At the r2SCAN+rVV10 with PBEsol's Born charges and ε∞ level, rock-salt MgO with 4 Be for Mg in 16 formula units (one quasi-random cell, (001) film at -1% biaxial strain, space group P1, pseudocubic axes a ≤ b, single domain at 0 K and fixed strain) (remark: not checked against measurements; r2SCAN+rVV10 misses the rise in permittivity seen in real (Be,Mg)O films) shows an effective out-of-plane k value over ±1 MV/cm of 10.8, an out-of-plane induced polarization at 1 MV/cm (stiffer sense) of 0.86 μC/cm2 and a stored energy density at an out-of-plane field of 1 MV/cm in the stiffer direction of 0.43 J/cm³.
According to PBEsol, perovskite-phase SrTiO3 with Ga occupying 1 of the Ti sites and F occupying 1 of the O sites in 4 formula units (minimum-energy configuration among those sampled, fully optimized, Pm symmetry, a ≤ b ≤ c in pseudocubic notation, monodomain, clamped-cell response at 0 K) (remark: the same calculation in r2SCAN+rVV10 missed its lab check; the cell is polar, so this may be a frozen ferroelectric's response; omits the quantum motion that keeps real SrTiO3 non-polar) has an effective k value along a over ±1 MV/cm of 78.3, a field-induced polarization along a at 1 MV/cm (stiffer sense) of 6.69 μC/cm2, an a-axis stored energy density U at 1 MV/cm for the stiffer polarity of 3.19 J/cm³, an induced polarization P_ind (1 MV/cm, E ∥ a, softer sense) of 7.00 μC/cm2 and a Wst (1 MV/cm, E ∥ a, softer sense) of 3.38 J/cm³.
At the PBEsol level, Ca-substituted rutile TiO2 with interstitial hydrogen (16-f.u. supercell, 1 Ca_Ti, 2 H_i) (lowest-energy arrangement identified, unstressed, P1, a ≤ b in the ideal rutile setting, single-domain constant-strain response at 0 K) (remark: the same calculation in r2SCAN+rVV10 missed its lab check; the rutile cell can't hold a distortion that may lower it; undoped rutile TiO2 comes out much too soft) shows an effective k value along c over ±1 MV/cm of 190, a polarization change ΔP from 0 to 1 MV/cm along the stiffer of the ±c directions of 14.86 μC/cm2, a capacitive energy density on charging to 1 MV/cm along +c or −c, whichever is dielectrically stiffer of 7.04 J/cm³, a polarization change ΔP from 0 to 1 MV/cm along the softer of the ±c directions of 18.65 μC/cm2 and a c-axis energy storage density (ESD) at 1 MV/cm for the softer polarity of 9.49 J/cm³.
According to LDA, rutile-structured TiO2 with 1 magnesium substituted for titanium and 1 missing oxygen atom per 8 formula units (lowest-energy configuration found, (001) film under 0% biaxial strain, space group Cm, ideal rutile axes with a ≤ b, single domain at 0 K and constant strain) (remark: the same calculation in r2SCAN+rVV10 missed its lab check; the cell is polar, so this may be a frozen ferroelectric's response; undoped rutile TiO2 comes out much too soft) has an effective out-of-plane k value over ±1 MV/cm of 82.2, an out-of-plane induced polarization at 1 MV/cm (stiffer sense) of 7.14 μC/cm2 and a stored energy density at an out-of-plane field of 1 MV/cm in the stiffer direction of 3.46 J/cm³.
According to PBEsol, RP-structured Ba2HfO4 (coherent (001) film at 0% biaxial strain, one I4/mmm domain, ideal R-P cell axes chosen so that a ≤ b, 0 K, strain held constant) (remark: not checked against measurements) has an effective out-of-plane k value over ±1 MV/cm of 19.7, an induced out-of-plane polarisation at a field of 1 MV/cm of 1.66 μC/cm2 and an electrostatic energy density stored at 1 MV/cm along the film normal of 0.83 J/cm³.
At the PBEsol level, SrTiO3 perovskite ((001) film clamped to the lattice of CaRuO3, space group I4cm, pseudocubic axes a ≤ b, single domain at 0 K and fixed strain) (remark: the same calculation in r2SCAN+rVV10 missed its lab check; the cell is polar, so this may be a frozen ferroelectric's response; omits the quantum motion that keeps real SrTiO3 non-polar) shows an effective out-of-plane k value over ±1 MV/cm of 53.5, an out-of-plane induced polarization at 1 MV/cm (stiffer sense) of 3.96 μC/cm2 and a stored energy density at an out-of-plane field of 1 MV/cm in the stiffer direction of 1.92 J/cm³.
According to r2SCAN+rVV10 with PBEsol's Born charges and ε∞, Hf-alloyed BaTiO3 perovskite with 2 Hf on the Ti sublattice per 8 formula units (one quasi-random cell, stress-free, space group Cm, pseudocubic axes a ≤ b ≤ c, single domain at 0 K and fixed strain) (remark: this method missed its lab check; the cell is polar, so this may be a frozen ferroelectric's response) has an εr along b between E = −1 and +1 MV/cm of 46.5, a change in b-axis polarization from 0 to 1 MV/cm, for the stiffer sign of the field of 3.58 μC/cm2, a volumetric capacitive energy density at 1 MV cm⁻¹ along b, for the field sign giving the smaller induced polarization of 1.74 J/cm³, an induced polarisation along the b axis at 1 MV/cm (softer polarity) of 4.48 μC/cm2 and an energy stored per unit volume in a 1 MV/cm field along the softer of the ±b directions of 2.37 J/cm³.
According to r2SCAN+rVV10 with PBEsol's Born charges and ε∞, perovskite BaTiO3 with 1 Al for Ti and 1 F for O in 8 formula units (lowest arrangement found, stress-free, space group Cm, pseudocubic axes a ≤ b ≤ c, single domain at 0 K and fixed strain) (remark: this method missed its lab check; seems to include a switch that may be irreversible; the cell is polar, so this may be a frozen ferroelectric's response) has an εr along b between E = −1 and +1 MV/cm of 171, a change in b-axis polarization from 0 to 1 MV/cm, for the stiffer sign of the field of 6.94 μC/cm2, a volumetric capacitive energy density at 1 MV cm⁻¹ along b, for the field sign giving the smaller induced polarization of 2.95 J/cm³, an induced polarisation along the b axis at 1 MV/cm (softer polarity) of 23.20 μC/cm2 and an energy stored per unit volume in a 1 MV/cm field along the softer of the ±b directions of 3.75 J/cm³.